## Ru2Ni (P-3m1), (11-20) slab, film thickness 6.6 Å
PBEsol results
density of states within about 0.2 eV of the Fermi energy: 1.410 states/eV per atom

## CsTlBr3 (Pm-3m)
PBE results
formation enthalpy: -1.21 eV atom⁻¹

## WTiO4 (I-4m2), (100) slab, film thickness 3.9 Å
r2SCAN results
remark: doubtful: it includes the strain energy of another functional's geometry
surface energy per unit area: 0.92 J m-2

## Y2CuGa8 (Cmmm)
PBE results
density of states within about 0.4 eV of the Fermi energy: 0.369 states/eV per atom

## SnGe2Se2Te (P3m1), (11-20) slab, film thickness 8.3 Å
MACE-MPA-0 (machine-learned potential) results
surface energy per unit area: 0.20 J m-2

## In4GaAs2Sb3 (Cm)
PET-OMAD-S (machine-learned potential) results
volume: 30.7 A^3/atom

## rock-salt PbSe (Fm-3m), (001) surface, 9.2 Å film
WC results
remark: doubtful: it includes the strain energy of another functional's geometry
surface energy per unit area: 0.35 J m-2

## Al2O3, slab cut parallel to the (0001) plane, approximately 13 Å thick
PBEsol results
unit cell dimension a: 4.775 angstrom
mean nearest-neighbor separation: 1.817 angstrom
distance between the outermost atomic planes: 11.05 angstrom

## BiSbSeTe2 (R3m), isolated sheet, 3 ML
HSE06 results
calculated Eg: 0.51 eV

## BaPbF6 (R-3m), neutral Pb interstitial (Pb(i)), 24-atom supercell at +1.6% (0001) epitaxial strain
HSE06@PBE results
calculated width of the largest electronic gap close to EF: 4.006 eV
calculated HOMO-LUMO gap: 4.006 eV

## LaIr2Si2 (I4/mmm), (100) surface, 8.3 Å film
PBE results
density of states within about 0.2 eV of the Fermi energy: 0.433 states/eV per atom

## Hg2Zn8SeS5Te4 (R3m)
PET-OMAD-S (machine-learned potential) results
bulk modulus B: 57 GPa

## ZnSe, slab cut parallel to the (10-10) plane, around 10 angstroms thick, outermost selenium swapped out for tellurium
PBEsol results
calculated Eg: 1.10 eV

## Ge2Si (Cmcm), (001) slab, film thickness: 16.4 Å, termination: H
PET-OMat-S (machine-learned potential) results
surface energy γ relative to the bulk crystal and gas-phase H2: 0.160 J m-2

## Ti2SeS (P-6m2)
PW91 results
calculated Eg: 0.00 eV

## Si3Sn (P-4m2), neutral Li at an interstitial site (Li(i)), 32-atom supercell at +1.6% equibiaxial strain parallel to (001), Si-rich growth conditions
revPBE results
remark: doubtful: it includes the strain energy of another functional's geometry
E_f: 0.08 eV